We ran ωB97M-V with measured sublimation enthalpies and rev-vdW-DF2's formation energy of the solid on the net deposition reaction 2 AlH(CH₃)₂(gas) + RuO₄(gas) = RuAl₂(solid) + 4 CO(gas) + 7 H₂(gas) (remark: this method missed its lab check) and found that its change in enthalpy on reaction, ΔH, at 298 K is -5.89 eV.
When a Si vacancy with added 3 H near the interface of SiO2 on 4H-SiC(11-20) (d = 2.3 Å into 4H-SiC from interface 1) is calculated with HISS (remark: one site in one model; the same calculation in HSE06 missed its lab check), the Fermi level above the 4H-SiC VBM at which charge states 0 and -1 have equal formation energy is 1.93 eV.
We ran TASK on a near-interface O_i at the GaN(0001)/Al₂O₃ interface (0.0 Å into the GaN from interface 2, the N face, (000-1), of GaN against Al2O3, bonded to 3 Ga at charge +2, bonded to 3 Al at charge -2) (remark: one site in one model; includes a wider rearrangement of the stack; the defect moves or rebonds away from this site; not converged with the cell's size; its depth differs with its charge; the same calculation in HSE06 missed its lab check) and found that its defect effective U parameter centered on charge state 0 is 0.91 eV.
When a surface Hf atom (bonded to 5 O, and to F of the adsorbate; 0.8 Å below the adsorbate-free surface's top heavy atom) beside intact adsorbed XeF2 on clean (001)-oriented monoclinic HfO₂ surface (at a coverage of 0.95/nm²) is calculated with r2SCAN on r2SCAN+rVV10 geometries (remark: the surface is metastable, as it has a lower form; at best metastable, as a reacted form is lower), the net Bader charge of the hafnium atom in the ground state is 2.62 e and the atoms-in-molecules (AIM) charge on Hf with the core vacancy present and its charge counted is 2.76 e.
When gaseous Rh(OAc)2 (name: bis(acetato)rhodium) is calculated with G0W0@ωB97X-D3(BJ)//ωB97X-D3(BJ) (remark: not checked against measurements), the EB of occupied level 7 (numbered from the HOMO, degenerate levels grouped) is 11.9 eV, the EB of occupied level 8 (numbered from the HOMO, degenerate levels grouped) is 12.2 eV, the EB of occupied level 9 (numbered from the HOMO, degenerate levels grouped) is 12.7 eV, the EB of occupied level 10 (numbered from the HOMO, degenerate levels grouped) is 13.0 eV, the EB of occupied level 11 (numbered from the HOMO, degenerate levels grouped) is 14.2 eV and the EB of occupied level 12 (numbered from the HOMO, degenerate levels grouped) is 14.7 eV.
We ran binary-encounter-Bethe (BEB) theory on G0W0 levels//ωB97X-D3(BJ) on gaseous GaEt2Cl (name: chlorodiethylgallium) (remark: not checked against measurements) and found that its electron-impact TICS at 70 eV is 18.7 Å², its electron-impact TICS at 100 eV is 18.1 Å², its electron-impact TICS at 200 eV is 14.4 Å², its electron-impact TICS at 500 eV is 8.60 Å² and its electron-impact TICS at 1000 eV is 5.30 Å².
When the gas-phase protolysis MoCp2Cl2 + HI → MoCpCl2I + CpH is calculated with ωB97M-V//ωB97X-D3(BJ) (remark: this method missed its lab check on transition metals' reaction enthalpies), the enthalpy change from reactants to products at 298 K is 40.9 kJ mol⁻¹, the free enthalpy of reaction ΔrG at 100 °C and 1 bar is 20.4 kJ mol⁻¹, the free enthalpy of reaction ΔrG at 200 °C and 1 bar is 15.4 kJ mol⁻¹, the free enthalpy of reaction ΔrG at 300 °C and 1 bar is 10.7 kJ mol⁻¹ and the free enthalpy of reaction ΔrG at 400 °C and 1 bar is 6.1 kJ mol⁻¹.
We ran HSE06 on an N vacancy with added OH near the interface of Si3N4 on the polar faces of GaN (1.2 Å into the amorphous Si3N4 from interface 1, the Ga face, (0001), of GaN against Si3N4) (remark: one site in one model; a metastable level; the passivant doesn't stay bonded at the defect; this method missed its lab check) and found that its energy of the +2/+1 transition level relative to the valence-band edge of GaN is 2.72 eV and its energy of the +1/0 transition level relative to the valence-band edge of GaN is 1.97 eV.